Computed values

Calculations on Ga2InNSbAs [Cm] with DFT (PBEsol) yield a DOS near E_F (about ±0.4 eV) of 0.076 states/eV per atom, a highest Gamma-point phonon wavenumber of the calculated cell of 583.2 cm^-1 and an E_mix (ref. Ga₂InNSb₂ and Ga₂InNAs₂, both Imm2) of 15.17 meV atom⁻¹. With HSE06 hybrid DFT, we obtain for BaCaH₂N₂ [I4₁md, No. 109] (remark: doubtful: it includes the strain energy of another functional's geometry) an E_mix (ref. BaHN and CaHN, both I4mm) of 62.87 meV atom⁻¹. With HSE06 hybrid DFT, we obtain for Cl₆Cs₂FrI₃ [C2/m, No. 12] an E_mix (ref. FrICl₂ and CsICl₂, both R-3m) of 0.115 meV atom⁻¹. Calculations on BiNOSr₄ [I4mm, No. 107] with DD-r2SCANH yield a theoretical E_g (direct) of 1.338 eV. With HSE06 hybrid DFT, we obtain for BiCu₂LaO₂S₂ [P4mm, No. 99] a second-order elastic constant C33 of 107.0 GPa, a second-order elastic constant C44 of 23.85 GPa, a Poisson's ratio (Voigt–Reuss–Hill average) of 0.316, a v_L (polycrystal) of 4.302 km/s, a v_t (polycrystal) of 2.231 km/s and a Debye temperature Θ_D from the average sound velocity of 291.8 K. With B1WC, we obtain for FLuO [Pnma, No. 62] a theoretical E_g of 6.8 eV. Calculations on Zr2Al [I4/mcm] with HISS yield a DOS near E_F (about ±0.2 eV) of 0.757 states/eV per atom. With optB86b-vdW, we obtain for TiPtHg [P4/nmm] (+2.4% shear strain between [100] and [001]) a theoretical E_g of 0.0 eV. With r2SCAN+rVV10, we obtain for Bi₂Ti₃ [R-3m, No. 166] a DOS near E_F (about ±0.2 eV) of 0.662 states/eV per atom. Calculations on GeNiSrZn₂ [Cmcm, No. 63] with MACE-MPA-0 (machine-learned potential) yield a formation energy of -0.3 eV atom⁻¹. Calculations on TiNb2Mn3 [P4/mmm] (+1% uniaxial strain along [100], other dimensions held) with DFT (PBEsol) yield a net magnetization of 0.0 μB per atom. Calculations on InGeGaTe3 [P3m1] with vdW-DF3-opt1 yield a formation energy of -0.2 eV atom⁻¹. With LDA+SOC, we obtain for AsIn₂LiTe₂ [I-4m2, No. 119] a Debye temperature Θ_D from the average sound velocity of 178.1 K. With WC, we obtain for LiN₃ [R-3m, No. 166] (remark: doubtful: the cell is unstable against strain in DFT) a second-order elastic constant C11 of 58.46 GPa, a second-order elastic constant C12 of 15.94 GPa, a second-order elastic constant C13 of 18.95 GPa, a second-order elastic constant C33 of 169.4 GPa and a second-order elastic constant C44 of -8.74 GPa. With EAM (force field), we obtain for Al₄CoPt₃ [R3, No. 146] (at 1.5 GPa) a lowest optical-branch frequency at the BZ center (negative for an imaginary mode) of 54.51 cm^-1. Calculations on KRhTe₂ [P-3m1, No. 164] with DFT (PBEsol) yield a formation energy of -0.6 eV atom⁻¹. Calculations on cubic CTi₂ with HSE06 hybrid DFT (remark: doubtful: it includes the strain energy of another functional's geometry) yield a formation energy of -0.8 eV atom⁻¹. With DFT (PBEsol), we obtain for LuMgNO [P4/mmm, No. 123] an atomic volume of 12 A^3/atom. With HSE06 hybrid DFT, we obtain for AgPtY₂ [Fm-3m, No. 225] an atomic volume of 22 A^3/atom. Calculations on AsCuO₄Pb [P-1, No. 2] (+1.5% (001) biaxial strain, out-of-plane dimension fixed) with DFT (PBEsol) yield a total energy per atom referenced to zero strain of 2.113 meV atom⁻¹ and an average in-plane stress (tensile positive) of 1.423 GPa. With vdW-DF2, we obtain for YIn2Al [P4/mmm] (remark: without LO-TO splitting) an ω_max(Γ) of 173 cm^-1. With r2SCAN+D3(BJ), we obtain for CsKSe [F-43m, No. 216] an atomic volume of 44 A^3/atom. With r2SCAN meta-GGA, we obtain for ScNb2Mo [Immm] a density of 7.354 g/cm^3, an average nearest-neighbour interatomic distance of 2.727 Å, an a of 3.296 Å, a cell length b of 4.837 Å, a cell parameter along the c axis of 9.254 Å and an avg. NN distance at the Sc site (14 neighbors) of 3.085 Å. With HSE06 hybrid DFT, we obtain for Sn2Ge3C [Imm2] a formation energy of 0.5 eV atom⁻¹. With HSE06 hybrid DFT, we obtain for SrCu2SiSe2Te2 [C2] a formation energy of -0.7 eV atom⁻¹. Calculations on GeSiC2 [P-6m2] with r2SCAN+D3(BJ) yield an a of 3.147 Å, a cell parameter along the c axis of 6.987 Å, a density of 3.457 g/cm^3, an average nearest-neighbour interatomic distance of 1.817 Å, a distance from silicon to the closest atom in its first coordination shell of 1.817 Å and a largest Si–ligand distance in the first coordination shell of 1.817 Å. Calculations on SiSn [Imm2] (-3% uniaxial strain along [001]) with MACE-MPA-0 (machine-learned potential) yield an atomic volume of 29 A^3/atom. With rVV10, we obtain for Sn2ZrSe6 [R-3] (-2.4% biaxial strain in the (0001) plane) a DOS near E_F (about ±0.2 eV) of 0.258 states/eV per atom, a total energy per atom referenced to zero strain of 7.820 meV atom⁻¹ and an average in-plane stress (tensile positive) of -2.063 GPa. With DFT (PBEsol), we obtain for As₂Ba₂Sr [P-3m1, No. 164] (remark: doubtful) an ε_∞ (isotropic average) of 10.28 and a directionally averaged long-wavelength refractive index of 3.206. Calculations on As₂CsCu₃K₂ [R-3m, No. 166] with DFT (PBEsol) yield an atomic volume of 25 A^3/atom. Calculations on AsLa₂Te [R-3m, No. 166] with SG4 yield a lowest optical-branch frequency at the BZ center (negative for an imaginary mode) of 104.4 cm^-1. Calculations on cubic Li₃Sb with HSE06 hybrid DFT yield a lowest optical-branch frequency at the BZ center (negative for an imaginary mode) of 169.8 cm^-1.